DFT results

| Formula | Space group | Case | Method | Remark | Result |
|---|---|---|---|---|---|
| gaseous RuF2Cl2⁺ | - | cation of: dichlorodifluororuthenium | ωB97M-V//ωB97X-D3(BJ) | - | multiplicity of the electronic ground state 2 |
| the gas-phase abstraction Ti(N(CH3)2)4 + H → Ti(CH3NCH2)(N(CH3)2)3 + H2 | - | - | ωB97M-V//ωB97X-D3(BJ) | - | Eckart tunneling coefficient of the highest-lying transition state at 100 °C 2; Eckart tunneling coefficient of the highest-lying transition state at 200 °C 1.5; Eckart tunneling coefficient of the highest-lying transition state at 300 °C 1.3; Eckart tunneling coefficient of the highest-lying transition state at 400 °C 1.2 |
| product complex of the gas-phase ligand exchange Rh(cod)Cp + AlH3 → RhH(cod) + AlH2Cp | - | singlet; cod: 1,5-cyclooctadiene | PBE0-D3(BJ)//ωB97X-D3(BJ) | not checked against measurements | enthalpy relative to the separated reactants at 298 K -98.9 kJ/mol |
| the product complex of the gas-phase reaction MoCl5 + Si(OCH3)(OSiH3)3 → Mo(OSi(OSiH3)3)Cl4 + CH3Cl | - | doublet; second reactant: a molecular model of a methoxy group; surface modeled: silica | PBE0-D3(BJ)//ωB97X-D3(BJ) | not checked against measurements | enthalpy relative to the separated reactants at 298 K -91.4 kJ/mol |
| isolated Na atom dissolved in sp²-bonded a-BN | - | charge +1, mean over cells | RPA on r2SCAN's orbitals | not checked against measurements; the glass is a bond-switching model; from 1 of 3 cells | correction to the r2SCAN barrier for migrating 10 Å from the lowest-energy site -0.06 eV |
| bare ruthenium(0001) versus amorphous Al2O3, OH coverage 7.2 nm⁻² | - | initial uptake of (2,4-dimethylpentadienyl)(ethylcyclopentadienyl)ruthenium with no inhibitor, precursor at 10 Pa | transition-state theory on optB88-vdW//r2SCAN+rVV10 (no better than guessing on published processes) | r2SCAN+rVV10 missed its lab check on sticking probabilities; first steps on ideal surfaces, not a film's selectivity; one patch of a glass that a learned potential made; the slab has a lower form; this approach missed its lab check on selectivity; uptake on Ru(0001) may be too high | log10 of the uptake selectivity for Ru(0001) over Al2O3 (ratio of rates) at 250 °C 5.4; log10 of the uptake selectivity for Ru(0001) over Al2O3 (ratio of rates) at 350 °C 5.6 |
| P4mm PbTiO3(001) slab between two RuO2-terminated SrRuO3(001) electrodes held at the same potential | - | 21 cation planes thick, ending in PbO, cubic perovskite SrRuO3 strained to fit the film, abrupt single-domain model | r2SCAN+rVV10 | not checked against measurements; carriers spilled into the film in r2SCAN+rVV10, so barriers and fields reflect a pinned band edge, not the interface | ratio of the out-of-plane polarization in the middle of the film to that of the bulk 82 % |
| Mg2Ga | P-62c | r2SCAN structure | HSE | - | ρ₀λ product along a (constant mean free path approximation) 27.6 ×10⁻¹⁶ Ω m²; ρ₀λ product along c (constant mean free path approximation) 15.9 ×10⁻¹⁶ Ω m²; resistivity-mean free path product ρλ in the constant-λ approximation (from the orientationally averaged conductivity) 22.1 ×10⁻¹⁶ Ω m² |
| Si0.5Ge0.5(100)-(2×1) with its dimer atoms each bearing one F | - | etch step (*Si)2(*SiF)GeF → the surface without it + GeF2(g) (GeF2 leaving, with its neighbour's F), at a site where one Ge atom starts bonded to F at 1.74, Si at 2.40, Si at 2.41, Si at 2.46 Å, 1.22 nm² cell | RPBE//r2SCAN+rVV10 | not checked against measurements; one random arrangement of the alloy | reaction energy to the separated products, at the best site found 3.44 eV |
| AlN | - | Fe(i), charge +1, 3 unpaired electrons | PBEsol (partly with r2SCAN force constants) + T-matrix | not checked against measurements; the defect's scattering is probably a little low; a weak resonance can come from the cell's size; leaves out scattering by the defect's spin or reorientation | resonance frequency for phonon scattering 4.6 THz |
| Ni2Si | Pnma | P(Ni), the 4c Ni site whose nearest neighbor is Si at 2.32 Å | GGA-PBEsol | not checked against measurements | ΔEf relative to the most stable P site (Ni-rich limit set by E_f = 0 for a native defect) 3.54 eV; ΔEf relative to the most stable P site (Si-rich limit set by E_f = 0 for a native defect) 0.27 eV; E_f − E_f,min for P sites at mid-range chemical potentials 1.91 eV |
| α-cristobalite SiO2(101) with 4.9 Cl per nm² | - | O atom (bonded to Si and Cl of the surface) of reacted atomic O (turned into ClO (with Cl from the slab, on Si)), coverage 0.61 per nm² | r2SCAN on r2SCAN+rVV10 geometries | other products may be lower | ground-state Bader charge of O -1.05 e |